Simulation summary

At the r2SCAN level, Zr2CoPdCu2In2 (P-4m2) shows an EFG tensor eigenvalue V_zz for In of -1.06 ×10²¹ V/m², an EFG asymmetry parameter η at the In site of 0.15, a modulus of the indium nuclear quadrupole coupling e²Qq/h of 19.7 MHz and a highest-frequency In NQR line of 3.28 MHz.

According to r2SCAN, PtRh6Ba3B2 (#166) has an EFG tensor eigenvalue V_zz for Rh of -9.84 ×10²¹ V/m², an EFG asymmetry parameter η at the Rh site of 0.43, an EFG tensor eigenvalue V_zz for B of -0.59 ×10²¹ V/m², an EFG asymmetry parameter η at the B site of 0.00, a modulus of the boron nuclear quadrupole coupling e²Qq/h of 0.575 MHz and a highest-frequency B NQR line of 0.287 MHz.

According to r2SCAN, ZnNi6Mo (#123) has an EFG tensor eigenvalue V_zz for Mo of 3.06 ×10²¹ V/m², an EFG asymmetry parameter η at the Mo site of 0.00, a modulus of the molybdenum nuclear quadrupole coupling e²Qq/h of 1.63 MHz, a highest-frequency Mo NQR line of 0.488 MHz, an EFG tensor eigenvalue V_zz for Zn of 0.71 ×10²¹ V/m² and an EFG asymmetry parameter η at the Zn site of 0.00.

According to r2SCAN+U, VSnSr2O6 (#14) has an EFG tensor eigenvalue V_zz for V of 6.43 ×10²¹ V/m², an EFG asymmetry parameter η at the V site of 0.12, a modulus of the vanadium nuclear quadrupole coupling e²Qq/h of 8.09 MHz and a highest-frequency V NQR line of 1.73 MHz.

According to r2SCAN, LaGaP2O8 (#147) has an EFG tensor eigenvalue V_zz for La of -8.46 ×10²¹ V/m², an EFG asymmetry parameter η at the La site of 0.00, a modulus of the lanthanum nuclear quadrupole coupling e²Qq/h of 42.1 MHz, a highest-frequency La NQR line of 9.03 MHz, an EFG tensor eigenvalue V_zz for Ga of -1.87 ×10²¹ V/m² and an EFG asymmetry parameter η at the Ga site of 0.00.

According to r2SCAN, CaAu2Ga2 (I4/mmm) has an EFG tensor eigenvalue V_zz for Ca of 2.31 ×10²¹ V/m², an EFG asymmetry parameter η at the Ca site of 0.00, a modulus of the calcium nuclear quadrupole coupling e²Qq/h of 2.27 MHz, a highest-frequency Ca NQR line of 0.487 MHz, an EFG tensor eigenvalue V_zz for Ga of -2.68 ×10²¹ V/m² and an EFG asymmetry parameter η at the Ga site of 0.00.

According to r2SCAN, Li3CaCoN3 (R-3) has an EFG tensor eigenvalue V_zz for N of 1.80 ×10²¹ V/m², an EFG asymmetry parameter η at the N site of 0.68, a modulus of the nitrogen nuclear quadrupole coupling e²Qq/h of 0.892 MHz and a highest-frequency N NQR line of 0.821 MHz.

According to r2SCAN+rVV10, HgCsSiTe3 (#12) has an EFG tensor eigenvalue V_zz for Cs of 5.14 ×10²¹ V/m², an EFG asymmetry parameter η at the Cs site of 0.29, a modulus of the cesium nuclear quadrupole coupling e²Qq/h of 0.426 MHz, a highest-frequency Cs NQR line of 0.091 MHz, an EFG tensor eigenvalue V_zz for Si of -2.85 ×10²¹ V/m² and an EFG asymmetry parameter η at the Si site of 0.21.

According to r2SCAN+rVV10, CdK4As2 (#166) has an EFG tensor eigenvalue V_zz for Cd of -30.5 ×10²¹ V/m², an EFG asymmetry parameter η at the Cd site of 0.00, an EFG tensor eigenvalue V_zz for As of 11.0 ×10²¹ V/m², an EFG asymmetry parameter η at the As site of 0.00, a modulus of the arsenic nuclear quadrupole coupling e²Qq/h of 82.5 MHz and a highest-frequency As NQR line of 41.3 MHz.

At the r2SCAN level, Pd2Mg4Y (#136) shows an EFG tensor eigenvalue V_zz for Pd of 5.35 ×10²¹ V/m², an EFG asymmetry parameter η at the Pd site of 0.46, a modulus of the palladium nuclear quadrupole coupling e²Qq/h of 85.3 MHz and a highest-frequency Pd NQR line of 24.6 MHz.

According to r2SCAN, NbAm2KO6 (#12) has an EFG tensor eigenvalue V_zz for K of 2.30 ×10²¹ V/m², an EFG asymmetry parameter η at the K site of 0.52, a modulus of the potassium nuclear quadrupole coupling e²Qq/h of 3.35 MHz, a highest-frequency K NQR line of 1.75 MHz, an EFG tensor eigenvalue V_zz for Nb of 8.61 ×10²¹ V/m² and an EFG asymmetry parameter η at the Nb site of 0.01.

According to r2SCAN, MoLuO4Cl (#2) has an EFG tensor eigenvalue V_zz for Lu of -10.9 ×10²¹ V/m², an EFG asymmetry parameter η at the Lu site of 0.51, a modulus of the lutetium nuclear quadrupole coupling e²Qq/h of 918 MHz, a highest-frequency Lu NQR line of 191 MHz, an EFG tensor eigenvalue V_zz for Mo of 3.71 ×10²¹ V/m² and an EFG asymmetry parameter η at the Mo site of 0.32.